Calculated properties

MACE-MPA-0 (machine-learned potential) gives Ti3V3MoCo (space group R-3) a lowest optical phonon at the zone centre (negative if imaginary) of 87.95 cm⁻¹.

MACE-MPA-0 (machine-learned potential) predicts that Mg1 Mn4 S3 Se2 (space group R3m) (remark: not the ground state) has a lowest optical phonon at the zone centre (negative if imaginary) of 27.31 cm⁻¹.

EAM (force field) predicts that Cu1 Ni4 Pt5 (space group P4/mmm) has a lowest optical phonon at the zone centre (negative if imaginary) of 40.93 cm⁻¹.

MACE-MPA-0 (machine-learned potential) predicts that As4 In6 N1 P1 (space group Pm) has a lowest optical phonon at the zone centre (negative if imaginary) of 39.54 cm⁻¹.

MACE-MPA-0 (machine-learned potential) gives Al2 In1 Ni4 Y1 (space group R-3m) a lowest optical phonon at the zone centre (negative if imaginary) of 79.06 cm⁻¹.

PET-OMat-S (machine-learned potential) predicts that Cu1 Ni1 Pd2 Sn2 (space group Immm) has a lowest optical phonon at the zone centre (negative if imaginary) of 60.88 cm⁻¹.

r²SCAN predicts that ordered Cs0.5Na2.5As (space group Immm) has a lowest optical phonon at the zone centre (negative if imaginary) of 24.87 cm⁻¹.

PET-OMat-S (machine-learned potential) predicts that Ti1 W4 (space group I4/m) has a lowest optical phonon at the zone centre (negative if imaginary) of 147.2 cm⁻¹.

GGA-PBEsol predicts that Ba1 Cu1 P1 S4 (space group I-4) has a lowest optical phonon at the zone centre (negative if imaginary) of 41.06 cm⁻¹.

SevenNet-0 (machine-learned potential) predicts that La4 Se2 Te1 Ti1 (space group I4/mmm) has a lowest optical phonon at the zone centre (negative if imaginary) of -27.43 cm⁻¹.

BEEF-vdW predicts that NaHTe (space group P4/nmm) (remark: doubtful: it relaxed to a cell whose proportions differ from the given one's by over 8%) has a lowest optical phonon at the zone centre (negative if imaginary) of 44.27 cm⁻¹, an onset of strong absorption (10 per μm) of 3.956 eV, a reflectance at 589 nm of 13.04 %, a refractive index at 589 nm of 2.130, an extinction coefficient at 589 nm of 0.004 and a refractive index at 193 nm of 1.477.

GGA-PBEsol gives Ca2 Te3 Zn1 (space group Immm) a lowest optical phonon at the zone centre (negative if imaginary) of -101.9 cm⁻¹.